The initial uptake of triethylaluminium after the inhibitor aniline (100 Pa; a full layer wherever it stays) on clean Mo(110) compared with amorphous SiO2 with an OH density of 4.1 nm⁻² (precursor gas at 10 Pa) was studied in transition-state theory on r²SCAN+rVV10 (no better than guessing on published processes) (remark: this method missed its lab check on sticking probabilities; first steps on ideal surfaces, not a film's selectivity; one patch of a glass that a learned potential made; the slab has a lower form; this approach missed its lab check on selectivity), where its log10 of the uptake rate ratio of Mo(110) to SiO2 at 150 °C equals -6.4, its log10 of the uptake rate ratio of Mo(110) to SiO2 at 250 °C equals -6.5 and its log10 of the uptake rate ratio of Mo(110) to SiO2 at 350 °C equals -6.5.